First-principles data

When LuCo3 (space group R-3m, no. 166) is calculated with r2SCAN, the net magnetization is 1.06 Bohr magnetons per atom.